First-principles data

Sn on Ru's site in amorphous Ru46W28N26 (mean over sites) was studied in r²SCAN (remark: not checked against measurements; a learned potential made the glass; only 2 sites gave a value), where its substitution energy relative to bulk Sn and bulk Ru equals 0.03 eV.
Within r²SCAN, an In atom (bonded to 4 O; to 5 O without the defect; 2.41 Å from the defect) at an O vacancy holding one H (charge +1; as H on metal; the missing O was bonded to 3 In and 1 Zn; nearest metals Zn at 2.0 Å, In at 2.3 Å, In at 2.4 Å, In at 2.8 Å and In at 2.8 Å) in amorphous multicomponent oxide with In, Ga and Zn cations in a mole ratio of 5:1:6 (remark: such values missed their lab check, which had only other elements; a learned potential made the glass) is found to have a ¹¹⁵In NQCC (C_Q) of 277 MHz and an EFG asymmetry parameter η of 0.25.
An H on metal at an O vacancy holding one H (charge -1; with two electrons trapped on metals) in a-Ga-Zn-O (cation ratio Ga:Zn = 1:1) was studied in r²SCAN (remark: such values missed their lab check, which had only other elements; a learned potential made the glass; some sites may ionize in a larger cell; some sites aren't minima in HSE06; some sites include a lasting rearrangement of the glass), where its magnitude of the ²H quadrupole coupling constant C_Q (e²qQ/h), mean of 11 sites bonded to 1 Ga and 1 Zn equals 0.067 MHz and its average of abs(C_Q) for hydrogen-2 over the 8 sites where it is bound to 2 Zn equals 0.070 MHz.
Within RPBE at r2SCAN's lattice, the complex formed by a boron-on-magnesium substitution and a scandium-on-magnesium substitution in MgO (C1 geometry, q = 0) is found to have an interatomic distance d_B–O from the defect B, averaged over 2 adjacent O atoms of 1.508 Å.
Within r2SCAN+rVV10, polar o-ZrO2 with 6.25% of the cations replaced by Nd and 1.56% of the O sites left vacant as compensation (epitaxially strained to the (001) plane of the polar phase at 0% biaxial strain, in its own lowest-energy orientation, single Zr30Nd2O63 SQS) is found to have a mean Nd charge state from Bader partitioning, positive for electron loss of 2.20 e, a mean Zr charge state from Bader partitioning, positive for electron loss of 2.69 e and a mean O charge state from Bader partitioning, positive for electron loss of -1.35 e.
An O atom (bonded to 1 Si at 1.65 Å and 2 Hf at 2.09 to 2.58 Å; 3.5 Å from the defect's centre; 0.9 Å into the amorphous SiO2 from the interface) at interstitial H (charge +1; 2.0 Å into the amorphous SiO2 from the interface) in a stack of a-Hf0.5Zr0.5O2 on a-SiO2 was studied in PBEsol ΔSCF on HSE06 geometries (remark: atoms' shifts narrowly missed their lab check; one small model of the interface; includes this model's interface dipole; not converged with the cell's size), where its O 1s BE shift (reference: mean peak position inside the amorphous Hf0.5Zr0.5O2, defect absent) equals 1.11 eV and its initial-state O 1s CLS vs. the mean line of the defect-free a-Hf0.5Zr0.5O2 interior equals 0.37 eV.
A Ga atom (bonded to 4 O; 2.65 Å from the defect) at interstitial H (charge +1; as a hydroxyl; nearest metals In at 2.6 Å, Ga at 2.7 Å, In at 2.7 Å, In at 2.9 Å and In at 3.0 Å) in amorphous multicomponent oxide with In, Ga and Zn cations in a mole ratio of 3:1:1 was studied in HSE06 on r2SCAN geometries (remark: such values missed their lab check; a learned potential made the glass), where its C_Q (e²qQ/h) of ⁷¹Ga equals -13.5 MHz.
Within r2SCAN+rVV10, planar-constrained hexagonal h-AlN with 8.33% of the cations replaced by Ga and 8.33% by La (fully relaxed, single Al40Ga4La4N48 SQS) is found to have an effective number of nearest neighbors of N of 4.0 and an average length of bonds to N of 1.952 Å.
The reaction O-Zr(NEtMe)3* → O-ZrH(NEtMe)2* + MeN=CHMe (β-hydride elimination; following O-H* + Zr(NEtMe)4 → O-Zr(NEtMe)3* + HNEtMe; the grafted Zr is bonded to one O and one OH of the surface) on OH-terminated α-cristobalite SiO2(101) with 4.9 OH nm⁻² as single silanols (1.63 nm² surface cell) was studied in transition-state theory on HSE06-D3(BJ)//r2SCAN+rVV10 (remark: not checked against measurements; the products lie above the transition state), where its log₁₀(k/s⁻¹) for barrier crossing at 100 °C equals -8.3, its log₁₀(k/s⁻¹) for barrier crossing at 200 °C equals -3.9, its log₁₀(k/s⁻¹) for barrier crossing at 300 °C equals -1.0 and its log₁₀(k/s⁻¹) for barrier crossing at 400 °C equals 1.0.
Within HSE06 (partly with r2SCAN force constants) + T-matrix and Boltzmann transport, Li on C's site in 4H-SiC (P63mc) (4H polytype, quasi-cubic (k) C site, charge +1, Li relaxed off the site, like an interstitial beside a vacancy, no free-carrier scattering, 1e20 defects/cm³) (remark: the same calculation in r2SCAN missed its lab check on dopants that give free carriers; the defect's scattering is probably a little low; from a small supercell, whose images affect the defect strongly) is found to have an avg. phonon-defect relaxation rate 1/τ_def (f = 2 THz) of 1.3 ns⁻¹, an avg. phonon-defect relaxation rate 1/τ_def (f = 3 THz) of 9.2 ns⁻¹, an avg. phonon-defect relaxation rate 1/τ_def (f = 4 THz) of 52 ns⁻¹, an avg. phonon-defect relaxation rate 1/τ_def (f = 6 THz) of 260 ns⁻¹, an avg. phonon-defect relaxation rate 1/τ_def (f = 8 THz) of 160 ns⁻¹ and an avg. phonon-defect relaxation rate 1/τ_def (f = 12 THz) of 160 ns⁻¹.
Within HSE06, the complex formed by a niobium-on-hafnium substitution and a hydrogen interstitial defect in baddeleyite-type HfO2 (charge state -1, total spin 1/2, approximate point group C1) is found to have an integrated spin density summed over all H sites of -0.01 electrons, an integrated spin density summed over all Hf sites of 0.03 electrons, an integrated spin density summed over all Nb sites of 0.79 electrons and an integrated spin density summed over all O sites of 0.18 electrons.
Within RPBE on rescaled r2SCAN geometries, a free-standing 2.04 nm diameter [100] nanowire of Ir (Fm-3m) (88 atoms per repeat, 300 K, current along the wire) (remark: not checked against measurements) is found to have a ballistic Landauer conductance of 37.9 G₀, a ballistic conductance per unit area of 0.884 ×10¹⁵ S/m², a ballistic G/A as a fraction of the bulk value of 0.440 and a conductivity relative to bulk at the same constant relaxation time of 0.169.
Within collision-limit rate theory on ωB97M-V//ωB97X-D3(BJ), the gas-phase protolysis Co(tmeda)Cl2 + H2O2 → Co(tmeda)(OOH)Cl + HCl (tmeda: tetramethylethylenediamine) (remark: this method missed its lab check on rates; no saddle was found, and the real rate may be far lower) is found to have an upper bound on log₁₀(k∞/k_coll) at 100 °C of -10.4, an upper bound on log₁₀(k∞/k_coll) at 200 °C of -8.3, an upper bound on log₁₀(k∞/k_coll) at 300 °C of -7.0 and an upper bound on log₁₀(k∞/k_coll) at 400 °C of -6.0.
Within PBEsol, Ar in the symmetric tilt Σ3(111)/[1-10] GB of fcc Cu (0.66 nm² per solute atom) (remark: only its sign in r2SCAN was checked against measurements) is found to have a change in ideal work of separation per segregant atom, Rice-Wang thermodynamic model, segregant remaining at its as-fractured site (negative if embrittling) of -4.94 eV.
Within transition-state theory with Eckart tunneling on PW6B95-D3(BJ)//ωB97X-D3(BJ), the gas-phase ligand-exchange reaction Zr(N(CH3)2)4 + SiH2Cl2 → Zr(N(CH3)2)3Cl + SiH2ClN(CH3)2 (remark: not checked against measurements; overstated, as the saddle lies below the reactants) is found to have a log10(k∞/cm³ molecule⁻¹ s⁻¹) at 100 °C of -10.9, a log10(k∞/cm³ molecule⁻¹ s⁻¹) at 200 °C of -12.1, a log10(k∞/cm³ molecule⁻¹ s⁻¹) at 300 °C of -12.8 and a log10(k∞/cm³ molecule⁻¹ s⁻¹) at 400 °C of -13.3.
An O atom (bonded to 2 In and 1 Zn; 3.38 Å from the defect) at an O vacancy holding one H (charge -1; as H on metal; the missing O was bonded to 1 In, 1 Ga and 1 Zn; nearest metals Zn at 1.7 Å, In at 1.9 Å, Ga at 2.3 Å, Ga at 2.6 Å and Ga at 3.1 Å) in amorphous InGaZnO4 was studied in HSE06 on r2SCAN geometries (remark: such values missed their lab check; a learned potential made the glass; it may ionize in a larger cell; metals trap two of the electrons, and in HSE06 such forms are almost never as stable as charge +1), where its ¹⁷O quadrupolar coupling constant C_Q equals 5.53 MHz.
Within HSE06 on r2SCAN geometries, an O atom (bonded to 4 In at 2.10 to 2.49 Å) (the lower in coupling of 2 such) in amorphous In2O3 (defect-free, quenched sample 6) (remark: such values missed their lab check; a learned potential made the glass) is found to have a ¹⁷O quadrupolar coupling constant C_Q of 2.54 MHz.
An S atom (in SH; bonded to H, and to Ge of the surface) of the adsorbed product of the step H2S → SH* + H* (H2S dissociates at a bond to H) on clean (100) surface of germanium with p(2×2) ordering of buckled dimers (at a coverage of 0.78/nm²) was studied in HSE06 ΔSCF on r2SCAN+rVV10 geometries (remark: its lab check passed, but had no case like this; the product may have lower forms), where its S 2p3/2 binding energy (referenced to the vacuum level of the adsorbate-free surface, calibrated to one measured line) equals 166.73 eV.
A C atom (bonded to 3 H and N; one of 4 alike) of intact adsorbed Zr(NEtMe)4 on bare α-Al2O3 (0001) substrate (at a coverage of 0.73/nm²) was studied in r2SCAN ΔSCF on r2SCAN+rVV10 geometries (remark: not checked against measurements), where its ΔBE C 1s vs. isolated Zr(NEtMe)4 molecule (C bonded to 3 H and N, 4-atom average) equals -0.28 eV, its initial-state part of the C 1s shift (relative to C bonded to 3 H and N in gaseous Zr(NEtMe)4, a mean over 4 such atoms) equals 0.57 eV and its final-state (screening) part of the C 1s shift (relative to C bonded to 3 H and N in gaseous Zr(NEtMe)4, a mean over 4 such atoms) equals -0.85 eV.
H interstitial in amorphous Ga-Zn-O (Ga:Zn = 1:5) (sample-averaged) was studied in HSE06 (relaxed in HSE06) + transition-state theory with r2SCAN prefactors (remark: a learned potential made the glass; the activation energy is too high, to judge by measurements), where its log₁₀ D_eff (cm² s⁻¹) at 100 °C, accounting for trapping in charge state -1, with the Fermi level at the conduction-band minimum equals -18.4.
Within r2SCAN+rVV10//rev-vdW-DF2, surface Al–CH3CH(CH2)CH3 bond scission, Al(CH3CH(CH2)CH3)2(CH2CHCH2)* → Al(CH3CH(CH2)CH3)(CH2CHCH2)* + CH3CH(CH2)CH3*, on the Al-terminated (100) surface of NiAl (remark: the same calculation in rev-vdW-DF2 missed its lab check) is found to have a barrier height from the adsorbed reactant to the transition state of 0.53 eV and a transition-state energy referenced to the vapour-phase reactant of -2.72 eV.
Within r2SCAN+rVV10, the reaction Hf(C2H5)2* + 2 F* → Hf vacancy + HfF2(C2H5)2(g) at a top Hf atom (originally bonded to 6 F) on HfF4(-111) (1.78 nm² cell) (remark: not checked against measurements) is found to have a desorption energy (E_des) of the etch product of 3.00 eV.
Within r2SCAN+rVV10, the reaction PH3(g) + Cl* → PH2* + HCl(g) (exchange with a surface group; the molecule's H atom bonds to the surface group's Cl atom, and the rest of the molecule stays on the surface) at a surface In atom on otherwise unpassivated InSb(110) surface (neighbouring Sb atom carrying H, lateral cell area 1.80 nm²) (remark: the saddle may be that of another motion) is found to have a R(H-Cl) in the transition-state geometry, new bond of 1.32 Å, a TS bond length of the P–H bond that is cleaved of 2.98 Å, a TS bond length of the In–Cl bond that is cleaved of 2.91 Å and a lower bound on the magnitude of the imaginary frequency at the transition state of 234 cm^-1.
near-interfacial V_O defect with one N atom added, a-La2O3 on a-HfO2 (at a depth of 0.5 Å in amorphous HfO2 from interface 1) was studied in HISS (remark: one site in one model; a metastable level in HSE06; includes a wider rearrangement of the stack; the same calculation in HSE06 missed its lab check), where its ε(+3/+2) − E_VBM, a-La2O3 equals 2.94 eV, its ε(+2/+1) − E_VBM, a-La2O3 equals 1.65 eV and its ε(+1/0) − E_VBM, a-La2O3 equals 2.56 eV.
substitutional Rh at the Al site 2.7 Å below the Al-terminated γ-TiAl(110) surface (Miller indices refer to the four-atom cell) was studied in rev-vdW-DF2, where its vertical offset of Rh above the highest atoms of the clean substrate equals -2.80 Å, its off-centre displacement of the rhodium atom equals 0.06 Å, its d_min(Rh–Al) equals 2.70 Å, its d_min(Rh–Ti) equals 2.80 Å, its partial charge on Rh from Bader analysis equals -2.21 e and its Δr_max (host atoms) equals 0.08 Å.
Within HSE06, Si on Hf's site next to W on Hf's site in HfZrO4 (Pc) (an ordered alloy, in its lowest form at each charge) (remark: the supercell may bias an open shell's anisotropy; not checked against measurements) is found to have a ΔEf (q = 0) at a hydrostatic volume change ΔV/V0 = -1.5% of -22 meV, a ΔEf (q = 0) at a hydrostatic volume change ΔV/V0 = +1.5% of -4 meV, a ΔEf (q = 0) at -1% strain under uniaxial stress along [100] of 57 meV and a ΔEf (q = 0) at +1% strain under uniaxial stress along [100] of -79 meV.
Within r2SCAN+rVV10, a wurtzite Al0.67Sc0.33N(0001) thin-film capacitor with its top and bottom Au(001) electrodes shorted together (N = 8 cation planes, ordered zigzag-chain alloy, fcc Au electrodes strained to the film, atomically sharp single-domain model, at the interface P is directed toward) (remark: not checked against measurements) is found to have an interplanar distance from the film's interfacial cation layer to the nearest electrode plane of 2.48 Å, a Δz_buckling (first electrode layer) of 0.25 Å, a Bader charge summed over the near half of the electrode, per interface area of -4.60 e/nm², an average Bader charge of the film's outermost N atoms of -2.21 e and a z(outermost N) − z(outermost cations) in the film (z pointing outward) of -0.47 Å.
Within PBEsol ΔSCF on r2SCAN+rVV10 geometries, an O atom (bonded to C, and to 2 Mo of the surface; one of 2 alike) of intact adsorbed tricarbonyl(1,3-cyclohexadiene)ruthenium on 0.5 ML O(3-fold hollow)/Mo(110)-(2×1) (at a coverage of 0.89/nm²) (remark: its lab check passed, but had no case like this; a bond of the surface opens) is found to have a binding energy of the O 1s photoemission line (zero at the Fermi level, calibrated using one measured line) of 531.66 eV.
Within optB88-vdW on rev-vdW-DF2 geometries, an ordered monolayer of the carboxylic acid C11H5F17O2 (R-COOH → RCOO* + ½ H2, R = 1H,1H,2H,2H-perfluorodecyl) on bare WC(0001), ending in W (remark: this kind of calculation missed its lab check; at one density or more, a carboxylate has bent over, and binds through its carbon too) is found to have a coverage Γ of lowest E per molecule (tested at 2.28, 2.73 and 3.42) of 3.42 molecules/nm².
Within PBEsol on HSE06 geometries, Cu on Ge's site in rutile GeO2 (P42/mnm) (charge +1, spin 2, about C2v symmetry, nucleus: Ge with 6 O at 1.82 to 1.98 Å, 2.94 Å from the atom with the most spin, mean of 2 alike) (remark: not a gapped ground state in this method; the isotropic part lacks core polarization) is found to have an a_iso(⁷³Ge) of 3.62 MHz and a uniaxial part (A∥ − A_iso)/2 of the Ge-73 hyperfine tensor of -0.07 MHz.
Within DD-r2SCAN, Ga on Al's site next to a vacancy of Al in wurtzite AlN (P63mc) (net spin 2 μB at charge -1 and 1 μB at charge -2) (remark: such values missed their lab check) is found to have a vertical photoluminescence energy for electron capture at charge -1 of 2.88 eV, a Franck-Condon photoionization energy for electron release from charge -2 of 4.51 eV, a vertical transition energy for radiative hole capture, initial charge state -2 of 2.13 eV and an E_abs for hole photoemission to the valence band from q = -1 (vertical) of 3.77 eV.
Within HSE06 on r2SCAN+rVV10 geometries, polar o-HfO2 with 6.25% of the cations replaced by Y and 1.56% of the O sites left vacant as compensation ((111) film, +1% biaxial strain, one Hf30Y2O63 SQS, lowest-barrier unconstrained switching path found, 32 f.u.) (remark: not checked against measurements; the saddle is unconfirmed) is found to have a polarisation switching barrier of 39.5 meV per formula unit.